First-principles data

Si(100)-(2×1), with one OH and one H on each dimer, and every OH on the same side of the row, C atom (in a molecule with no bond to the surface; bonded to 3 H and C) of intact adsorbed BuNH2, coverage 0.85 per nm² by HSE06 ΔSCF on r2SCAN+rVV10 geometries (remark: the surface is metastable, as it has a lower form) → C 1s core-level binding energy (CLBE, from the surface's pre-adsorption vacuum level, aligned to one measured peak) 289.49 eV
α-cristobalite SiO2(101) with 4.9 single silanols per nm², C atom (in C7H14HfN3; bonded to 3 H and N; one of 2 alike) of the adsorbed product of the step O-Hf(C5H5)(NMe2)2* + N2H4 → O-Hf(C5H5)(NMe2)(NHNH2)* + HNMe2 (earlier: HfCp(NMe2)3 binds at O-H and loses NMe2 as HNMe2), coverage 0.61 per nm² by PBEsol ΔSCF on r2SCAN+rVV10 geometries (remark: its lab check passed, but had no case like this; the product may have lower forms) → C 1s core-level binding energy (CLBE, from the surface's pre-adsorption vacuum level, aligned to one measured peak) 291.09 eV
hydroxylated w-ZnO(0001) with a bridging OH coverage of 5.6 nm⁻², C atom (in C2H3O2; bonded to 3 H and C) of the adsorbed product of the step OH* + AcOH → OAc* + H2O, adsorption density 0.92 nm⁻² by r2SCAN ΔSCF on r2SCAN+rVV10 geometries (remark: the slab has an unscreened polarization field; the slab's own field lowers the top's lines by roughly 0.2 eV against the substrate's; the product may have lower forms) → C 1s core-level binding energy (CLBE, from the surface's pre-adsorption vacuum level, aligned to one measured peak) 288.79 eV
β-Si3N4(0001) with 6.0 OH and 6.0 NH per nm², C atom (bonded to 3 H and C; 2.7 Å above the adsorbate-free surface's top heavy atom) of intact adsorbed GaEt3, coverage 0.67 per nm² by PBEsol ΔSCF on r2SCAN+rVV10 geometries (remark: its lab check passed, but had no case like this; the surface is metastable, as it has a lower form) → C 1s core-level binding energy (CLBE, from the surface's pre-adsorption vacuum level, aligned to one measured peak) 289.28 eV
pristine tantalum (110) substrate, C atom (in C3H9Si; bonded to 3 H and Si, and to Ta of the surface; one of 2 alike) of reacted SiHMe3 (split into C3H9Si (on Ta) and H (on Ta)), adsorption density 0.81 nm⁻² by PBEsol ΔSCF on r2SCAN+rVV10 geometries (remark: its lab check passed, but had no case like this; other products may be lower) → BE(C 1s) relative to the Fermi edge with single-line experimental calibration 283.97 eV
hydroxyl-terminated monoclinic HfO₂ (1̄11) (terminal OH: 2.3 nm⁻², bridging OH: 2.3 nm⁻², H₂O: 2.3 nm⁻²), C atom (bonded to 3 H and C; C-C 1.49 Å) of intact adsorbed acetylacetone (enol), adsorption density 0.76 nm⁻² by r2SCAN ΔSCF on r2SCAN+rVV10 geometries (remark: its lab check passed, but had no case like this; at best metastable, as a reacted form is lower) → C 1s core-level binding energy (CLBE, from the surface's pre-adsorption vacuum level, aligned to one measured peak) 290.38 eV
bare Cu(111), C atom (in C2H6N; bonded to 3 H and N; one of 2 alike) of the adsorbed product of the step Ta(NMe2)5 → Ta(NMe2)4* + NMe2*, coverage 1.14 per nm² by RPBE ΔSCF on r2SCAN+rVV10 geometries (remark: its lab check passed, but had no case like this; the product may have lower forms; the hole is probably overscreened in this small cell) → BE(C 1s) relative to the Fermi edge with single-line experimental calibration 285.31 eV
Ru(0001), with a quarter layer of O in hcp hollows (2×2), C atom (bonded to H and 2 C; one of 9 alike) of intact adsorbed Mo(C6H6)2, coverage 0.99 per nm² by PBEsol ΔSCF on r2SCAN+rVV10 geometries (remark: its lab check passed, but had no case like this; partly dissociated, with a bond stretched by over 18%; at best metastable, as a reacted form is lower; a bond of the surface opens) → BE(C 1s) relative to the Fermi edge with single-line experimental calibration 284.19 eV
pristine molybdenum (110) substrate, C atom (bonded to H, 2 C and Ru; one of 5 alike) of intact adsorbed RuCp2, adsorption density 0.89 nm⁻² by r2SCAN ΔSCF on r2SCAN+rVV10 geometries (remark: its lab check passed, but had no case like this; partly dissociated, with a bond stretched by over 18%) → BE(C 1s) relative to the Fermi edge with single-line experimental calibration 284.69 eV